* reconstructed fluorinated β-Ga2O3(010) with terminal and bridging F after adsorption of 2.9 HF/nm², 1.37 nm² surface cell: r2SCAN+rVV10 (remark: a rebuilt layer, which a real surface needn't reach) mean Bader charge before the modification (lifted surface O bonded to 2 H of the added atoms) -1.31 e, mean Bader charge after the modification (lifted surface O bonded to 2 H of the added atoms) -1.21 e, mean length of the intact back bonds to Ga before the modification (lifted surface O bonded to 2 H of the added atoms) 1.862 Å, mean length of the intact back bonds to Ga after the modification (lifted surface O bonded to 2 H of the added atoms) 1.926 Å
* hydroxylated monoclinic HfO2(001) with a bridging OH coverage of 7.6 per nm², in which 0.9 OH per nm² have been replaced by Cl, 1.05 nm² surface cell: r2SCAN+rVV10 mean Bader charge before the modification (surface Hf bonded to 1 Cl of the added atoms) 2.71 e, mean Bader charge after the modification (surface Hf bonded to 1 Cl of the added atoms) 2.67 e, mean length of the intact back bonds to O before the modification (surface Hf bonded to 1 Cl of the added atoms) 2.123 Å, mean length of the intact back bonds to O after the modification (surface Hf bonded to 1 Cl of the added atoms) 2.111 Å